DFT results

compound; space group; case; functional; remark; result
Fe2CoPtNi2; P4mm; (110) surface, 7.3 Å film; HISS; doubtful: it includes the strain energy of another functional's geometry; surface energy γ 1.41 J m-2
monoclinic ScSe₂; C2/m, monoclinic; (0 0 1) facet, 15.7 Å film; r2SCAN meta-GGA; -; ionization potential 5.36 eV
tetragonal MoPt₃; P4/mmm, tetragonal; Re incorporated on the Mo sublattice (ReMo), 1 in 9; HSEsol; -; density of states within about 0.4 eV of the Fermi energy 0.567 states/eV per atom
rhombohedral ordered In₀.₂Al₀.₈As₀.₂Sb₀.₈; R3m, rhombohedral; -; r2SCAN meta-GGA; -; formation energy from the elements -0.29 eV/atom